Calculated properties

At the r2SCAN meta-GGA level, the (123) facet of Ni5Al6 (#71) (without spin polarization) shows an E_surf of 1.7 J/m^2.
At the r²SCAN+rVV10 level, Lu2SeS2 (#60) shows a cell volume per atom of 23 Å3/atom.
At the r2SCAN meta-GGA level, Ca2Sc2O5 (#62) shows a cell volume per atom of 14 Å3/atom.
According to r2SCAN meta-GGA, the (110) facet of Y12Ga3O5 (#230) (remark: on (110), with the saddle 0.09 eV below the gas) has a H2 dissociation barrier starting from the gas-phase molecule at the r2SCAN level of 0 eV.
At the r2SCAN meta-GGA level, the (0001) surface of CoPd (R-3m) shows a vacuum work function of 4.9 eV.
According to r²SCAN+rVV10, the (001) facet of NH4Mo3S6·NH3 (#2) has an ionization potential of 2.7 eV.
According to r2SCAN meta-GGA, MnScHf2N4 (P4/mmm) has a cell volume per atom of 11 Å3/atom.
According to r2SCAN meta-GGA, NiHf31O64 (#8) has a formation enthalpy of -3.7 eV/atom.
According to r2SCAN meta-GGA, Ca2MgPd13Si2 (#107) has a G-modulus of 48 GPa and a Young's modulus E of 127 GPa.
According to r2SCAN meta-GGA, HfZn (#166) has a G-modulus of 63 GPa and a Young's modulus E of 160 GPa.
At the r2SCAN meta-GGA level, Ba3PtZrSe2S4 (#9) shows a B0 of 47 GPa.
According to r²SCAN+rVV10, Ba4AgGa5Se12 (#81) has a density of 5.30 g cm⁻³, a formation energy ΔEcp relative to the most competing phases of 3 meV atom⁻¹ and a cohesion energy of 4.06 eV/atom.
At the r2SCAN meta-GGA level, K2TaWO6 (#225) shows a cell volume per atom of 12 Å3/atom.
At the r2SCAN meta-GGA level, Rh2SiAs (#31) shows a formation enthalpy of -0.7 eV/atom.
At the DFT (PBEsol) level, the (221) surface of L12 HfAl3 (Pm-3m) shows an E_surf of 1.5 J/m^2.
According to r²SCAN+rVV10, the (110) surface of Ag2Al2Te3Se (C2) has a semilocal EA of 3.86 eV and an E_vac − E_VBM (semilocal DFT) of 5.49 eV.
At the the study of doping limits (r²SCAN, against HSE06's band edges) level, Zn3GeO2N2 (#26) shows an EF − EV at the p-type doping limit of 1.29 eV and an EC − EF at the n-type doping limit of -0.43 eV.
At the HSE06 hybrid DFT level, PbSn9O20 (#10) shows a calculated VBM–CBM gap of 2.5 eV.
At the r²SCAN+rVV10 level, La2Sn (#139) shows a formation enthalpy of -0.7 eV/atom.
According to DFT-LDA, Sc12V8C19 (#166) has a B0 of 205 GPa.
According to HSE06 hybrid DFT, Li7GaNb2O10 (#2) has a calculated VBM–CBM gap of 5.3 eV.
At the r2SCAN meta-GGA level, Co4PtB3 (#140) shows a G-modulus of 75.6 GPa and a Young's modulus E of 205 GPa.
At the r2SCAN meta-GGA level, BaSrSc2Rh4 (P4/mmm) shows a net spin moment of 0.0 Bohr magnetons per atom.
At the r2SCAN meta-GGA level, NbNi4In (#129) shows a cell volume per atom of 14 Å3/atom.